Computed values

NaTlS3 (space group Cmc21), no spin; r²SCAN+rVV10; B0 28 GPa
HgBaTl2I6 (space group P21/m, No. 11); r²SCAN+rVV10; magnetic moment 0.00 μB/atom
MgRbP (space group P4/nmm, No. 129); r2SCAN meta-GGA; E_form -0.78 eV atom⁻¹
Cd2P6O17 (space group P21/c, No. 14); r²SCAN+rVV10; E_form -2.19 eV atom⁻¹
La2Ca2O5 (space group Cmcm, No. 63); r2SCAN meta-GGA; calculated bandgap energy 3.17 eV
PdThAsN (space group P4/nmm, No. 129); r2SCAN meta-GGA; magnetic moment 0.00 μB/atom
Co2LiF6 (space group C2/c, No. 15); r²SCAN+U; V/N 10.4 Å^3/atom
L12 Al3Sc (space group Pm-3m, No. 221); DFT (PBE); B0 87 GPa [measured: bulk modulus = 99 GPa (L1_2, 298 K)]
ZnBaS2 (space group C2/c, No. 15); r2SCAN meta-GGA; ρ_calc 4.41 g/cm³; energy above the lowest-energy combination of other phases 98 meV atom⁻¹; cohesion energy 3.97 eV atom⁻¹
KCu2Mo2Cl9 (space group P1); r2SCAN meta-GGA; ρ_calc 3.15 g/cm³; energy above the lowest-energy combination of other phases 59 meV atom⁻¹; cohesion energy 3.39 eV atom⁻¹
Ag2CaO2 (space group I41/amd); r2SCAN meta-GGA; magnetic moment 0.00 μB/atom
Mo2CuO7 (space group P-1, No. 2); r2SCAN meta-GGA; E_form -1.76 eV atom⁻¹